Computed values

According to RPBE//r²SCAN+rVV10, a neutral Be atom on Ga's site in clean GaN(0001)-(2×2) surface with Ga adatoms (1.05 nm² cell) (remark: r2SCAN+rVV10 missed its lab check; includes a rearrangement of the surface; the polar slab has an unscreened field) has a segregation energy from the fifth atomic layer to the top atomic layer (a site that bears an adatom) (negative if favourable) of -0.86 eV.
At the RPBE//r²SCAN+rVV10 level, a neutral Mg atom on In's site in clean InN(0001)-(2×2) surface with In adatoms (1.30 nm² cell) (remark: r2SCAN+rVV10 missed its lab check; includes a rearrangement of the surface; its electronic state is in doubt; the polar slab has an unscreened field) shows a segregation energy from the fifth atomic layer to the top atomic layer (a site that bears an adatom) (negative if favourable) of -0.57 eV.
At the RPBE//r²SCAN+rVV10 level, a neutral B atom on Ga's site in H-terminated GaN(0001)-(2×2) with N adatoms (1.05 nm² cell) (remark: r2SCAN+rVV10 missed its lab check; includes a rearrangement of the surface; the dopant has lost some of that site's bonds) shows a segregation energy from the fifth atomic layer to the top atomic layer (a site that bears an adatom) (negative if favourable) of 0.35 eV.